First-principles data

ScAl2Si2 (P-3m1), (0001) surface, 6.2 Å film by HSE06 hybrid DFT => work function φ 4.22 eV
LaAg2Al2 (I4/mmm), (100) surface, 9.0 Å film by HSE12s => work function φ 3.72 eV
Bi1 La2 Sb1 Sc2(100) surface (No. 107), 4.5 Å thick film by AM05 => work function φ 2.51 eV
Ac2 Cu2 O5(100) surface (No. 12), 12.7 Å thick film by r2SCAN meta-GGA => work function φ 4.01 eV